First-principles data

Compound; System; Functional; Remark; Result
bare molybdenum(110); "reaction Mo(NtBu)2(NMe2)2 → Mo(NtBu)(NMe2)2* + NtBu* (Mo(NtBu)2(NMe2)2 = bis(tert-butylimido)bis(dimethylamido)molybdenum) at a full inhibitor layer of aniline (bound by aniline → C6H6N* + ½ H2; 2.6 per nm²), less one molecule per cell,, 1.54 nm² supercell, gas pressure 10 Pa"; transition-state theory on r2SCAN+rVV10; "not checked against measurements; the product can fall back, so it assumes a further step that takes 1 s; with estimated vibrations"; "common logarithm of the net per-site reaction rate in s⁻¹ at 150 °C, competition from other reactions ignored -23.3; common logarithm of the net per-site reaction rate in s⁻¹ at 250 °C, competition from other reactions ignored -22.5; common logarithm of the net per-site reaction rate in s⁻¹ at 350 °C, competition from other reactions ignored -22.0"
Sn-substituted HfO2 (monoclinic, P21/c) with a Sn cation fraction of 25%; fully relaxed Hf24Sn8O64 supercell, one special quasi-random structure; r2SCAN+rVV10; -; "effective coordination number (ECN) of Sn 6.1; average length of bonds to Sn 2.084 Å; effective coordination number (ECN) of Hf 6.5; average length of bonds to Hf 2.117 Å; effective coordination number (ECN) of O 3.3; average length of bonds to O 2.113 Å"